Computed values

a 3-layer stack of H-MoTe2 in AbA CaC AcA stacking, sites lettered from the bottom, anions in capitals by optB86b-vdW (remark: not checked against measurements) → Ev vs. top-surface vacuum level -4.960 eV, CB edge position vs. top vacuum level -4.072 eV
NbOI₂-type monolayer NbOI₂, with -4% biaxial strain applied, after relaxing an initially polar structure by r²SCAN (remark: not checked against measurements; it has no polar well) → Ev vs. top-surface vacuum level -5.264 eV, CB edge position vs. top vacuum level -4.423 eV
a CuInP2S6-type monolayer of CuInP2S6, relaxed from a polar start, dipole pointing up by GGA-PBEsol (remark: not checked against measurements; another form is lower than the polar one) → Ev vs. top-surface vacuum level -5.818 eV, CB edge position vs. top vacuum level -4.098 eV
SnS-type monolayer SnS, with +4% biaxial strain applied, after relaxing an initially polar structure by GGA-PBEsol (remark: not checked against measurements) → Ev vs. top-surface vacuum level -4.871 eV, CB edge position vs. top vacuum level -3.473 eV
5-layer stack of BN in Ab Bc Ca Ac Cb stacking, anion positions in capital letters, lowest atomic plane first by rev-vdW-DF2 with spin-orbit coupling (remark: not checked against measurements) → valence band edge Ev(K) relative to the vacuum above the top surface -5.620 eV, fraction of the VBM probability density in layer 1 from the bottom 100 %, fraction of the VBM probability density in layer 2 from the bottom 0.00 %, fraction of the VBM probability density in layer 3 from the bottom 0.00 %, fraction of the VBM probability density in layer 4 from the bottom 0.00 %, fraction of the VBM probability density in layer 5 from the bottom 0.00 %
5-layer stack of WSe2 in AbA CaC AbA BcB CaC stacking, anion positions in capital letters, lowest atomic plane first by r2SCAN+rVV10 (remark: not checked against measurements) → VB edge position at Γ relative to E_vac on the upper side -5.141 eV, fraction of the VBM probability density in layer 1 from the bottom 1 %, fraction of the VBM probability density in layer 2 from the bottom 9 %, fraction of the VBM probability density in layer 3 from the bottom 30 %, fraction of the VBM probability density in layer 4 from the bottom 44 %, fraction of the VBM probability density in layer 5 from the bottom 16 %
5-layer stack of MoS2 in AbA BcB CaC AbA BaB stacking, anion positions in capital letters, lowest atomic plane first by rev-vdW-DF2 with spin-orbit coupling (remark: not checked against measurements) → VB edge position at Γ relative to E_vac on the upper side -5.575 eV, fraction of the VBM probability density in layer 1 from the bottom 1 %, fraction of the VBM probability density in layer 2 from the bottom 10 %, fraction of the VBM probability density in layer 3 from the bottom 35 %, fraction of the VBM probability density in layer 4 from the bottom 43 %, fraction of the VBM probability density in layer 5 from the bottom 11 %
parallel bilayer of boron phosphide on WS2 in AbA Bc stacking, registry given bottom first, anions in caps, strained to a shared lattice constant a by rev-vdW-DF2 with spin-orbit coupling (remark: not checked against measurements) → valence band edge Ev(K) relative to the vacuum above the top surface -5.310 eV, fraction of the VBM probability density in layer 1 from the bottom 2 %, fraction of the VBM probability density in layer 2 from the bottom 98 %, E_CBM(K) − E_vac (top side) -4.460 eV, contribution of layer 1 from the bottom to the conduction band minimum 13 %, contribution of layer 2 from the bottom to the conduction band minimum 87 %
antiparallel bilayer SnS₂ with AbC AcB stacking, compressed along the stacking direction at 8 GPa, stacking written bottom first, anions in caps by r2SCAN+rVV10 (remark: not checked against measurements) → VBM energy at 0.38 of the way from Γ to K, with the vacuum level above the slab set to zero -6.708 eV, fraction of the VBM probability density in layer 1 from the bottom 51 %, fraction of the VBM probability density in layer 2 from the bottom 49 %, M-point conduction-band minimum (CBM) measured from the upper-surface vacuum level -5.177 eV, contribution of layer 1 from the bottom to the conduction band minimum 24 %, contribution of layer 2 from the bottom to the conduction band minimum 76 %
a bilayer of MoSSe (S-Mo-Se from the bottom) on MoSSe (Se-Mo-S from the bottom) in AbA BcB stacking, sites lettered from the bottom, anions in capitals by r2SCAN+rVV10 (remark: not checked against measurements) → VB edge position at Γ relative to E_vac on the upper side -4.907 eV, fraction of the VBM probability density in layer 1 from the bottom 47 %, fraction of the VBM probability density in layer 2 from the bottom 53 %, E_CBM(K) − E_vac (top side) -3.897 eV, contribution of layer 1 from the bottom to the conduction band minimum 100 %, contribution of layer 2 from the bottom to the conduction band minimum 0.00 %
antiparallel bilayer SnSe₂ with AbC AcB stacking, +2% equibiaxial strain, bottom-up stacking notation, uppercase anions by optB86b-vdW (remark: not checked against measurements) → Ev vs. top-surface vacuum level -6.156 eV, CB edge position vs. top vacuum level -5.554 eV
parallel bilayer InSe with AbbA BccB stacking, +4% equibiaxial strain, bottom-up stacking notation, uppercase anions by rev-vdW-DF2 (remark: not checked against measurements) → Ev vs. top-surface vacuum level -5.693 eV, CB edge position vs. top vacuum level -5.312 eV
bilayer α-In₂Se₃ with AbBcA BaCcB stacking (tetrahedral sides facing away from each other), compressed along the stacking direction at 4 GPa, stacking written bottom first, anions in caps by optB86b-vdW (remark: not checked against measurements; a layer's own planes slip at some shifts, so it may keep its form only by symmetry) → Ev vs. top-surface vacuum level -4.878 eV, CB edge position vs. top vacuum level -4.640 eV
5-layer stack of WS2 in AbA CaC BcB CbC BaB stacking, anion positions in capital letters, lowest atomic plane first by optB86b-vdW (remark: not checked against measurements) → Ev vs. top-surface vacuum level -5.356 eV, CB edge position vs. top vacuum level -4.265 eV
3R-stacked bilayer MoSe₂ (AbA BcB), compressed along the stacking direction at 4 GPa, stacking written bottom first, anions in caps by r2SCAN+rVV10 (remark: not checked against measurements) → VB edge position at Γ relative to E_vac on the upper side -5.126 eV, fraction of the VBM probability density in layer 1 from the bottom 46 %, fraction of the VBM probability density in layer 2 from the bottom 54 %, E_CBM(K) − E_vac (top side) -4.136 eV, contribution of layer 1 from the bottom to the conduction band minimum 100 %, contribution of layer 2 from the bottom to the conduction band minimum 0.00 %
H-WSTe/WSe₂ van der Waals bilayer (AbA BaB, upper layer ordered S-W-Te from the interface), registry given bottom first, anions in caps, strained to a shared lattice constant a by rev-vdW-DF2 with spin-orbit coupling (remark: not checked against measurements) → valence band edge Ev(K) relative to the vacuum above the top surface -3.771 eV, fraction of the VBM probability density in layer 1 from the bottom 99 %, fraction of the VBM probability density in layer 2 from the bottom 1 %, E_CBM(0.56 Γ→K) − E_vac (top side) -3.344 eV, contribution of layer 1 from the bottom to the conduction band minimum 4 %, contribution of layer 2 from the bottom to the conduction band minimum 96 %